First-principles data

Si3N4/Al0.25Ga0.75N (polar faces), Si atom (bonded to 3 N at 1.72 to 1.82 Å; 1.7 Å from the defect's centre; 0.8 Å into the amorphous Si3N4 from the interface at the N face (000-1) of Al0.25Ga0.75N) at an N vacancy (charge +1; 0.8 Å into the Al0.25Ga0.75N from the interface at the N face (000-1) of Al0.25Ga0.75N) in a stack | r²SCAN ΔSCF on HSE06 geometries (remark: atoms' shifts narrowly missed their lab check; one small model of the interface; the frozen core made Si's shifts 12% too large in test molecules) | defect-induced shift in the Si 2p binding energy of the same atom: 0.06 eV